revTPSS run on CaAg2Ge2 [I4/mmm], -2% uniaxial strain along [110] finished: density of states within about 0.2 eV of the Fermi level = 0.298 states/eV per atom
PBEsol run on AgGeSb [P63mc, No. 186] (remark: doubtful) finished: density of states within about 0.2 eV of the Fermi level = 0.472 states/eV per atom